DFT results

DFT (PBEsol) predicts that a (110)-oriented cubic AgPd₂Sb surface [Fm3̄m] (film 6.8 angstroms in thickness) has a workfunction of 4.81 eV.

DFT (PBEsol) predicts that a (110)-oriented tetragonal AlNb₂Ta surface [P4/mmm] (film 9.5 angstroms in thickness) has a workfunction of 4.84 eV.